Computed values

When Mg_Si at the (011) twin boundary of MnP-type NiSi (solute coverage of one atom per 0.66 nm²) is calculated with r²SCAN (remark: not checked against measurements), the segregation energy from a substitutional site in bulk NiSi (negative if bound) (most stable site) is 0.09 eV.

We ran LAK on r2SCAN geometries on an O atom (bonded to 3 In and 1 Ga; 2.89 Å from the defect) at interstitial H (charge -1; as a hydroxyl; nearest metals In at 2.4 Å, Ga at 2.4 Å, Ga at 2.5 Å, Ga at 2.8 Å and Ga at 3.1 Å) in a-InGaO (In:Ga = 1:1) (remark: such values missed their lab check; a learned potential made the glass; it may ionize in a larger cell; metals trap two of the electrons, and in HSE06 such forms are almost never as stable as charge +1) and found that its quadrupole coupling C_Q of ¹⁷O is 4.03 MHz.

We ran GGA-PBEsol on the band of the Hf-H stretch of HfH bonded to two Cl and two O (one mode per cell) at the reacting site after the step O-HfCl3* + H2 → O-HfHCl2* + HCl (earlier: HfCl4 binds at O-H and loses Cl as HCl) on (101) surface of α-cristobalite SiO₂ with 4.9 Q³ silanols/nm² (cell area 1.6 nm²) (remark: such values missed their lab check in r2SCAN+rVV10; the product may have lower forms) and found that its harmonic wavenumber is 1584 cm-1.

When Os on Ga's site in InGaZnO4 (space group P2/m) (Ga and Zn ordered in rows, charge 0, spin 3/2, about Cs symmetry, nucleus: Os with 5 O at 1.95 to 2.22 Å, part of the defect and with the most spin) is calculated with r2SCAN on HSE06 geometries (remark: transition-metal guests' couplings missed their lab check; the orbital term is left out, and may be large; the isotropic part lacks core polarization; in a test radical the isotropic part was over 25% off the all-electron value), the axial ¹⁸⁹Os hyperfine coupling b (A∥ = a + 2b) is -27.2 MHz.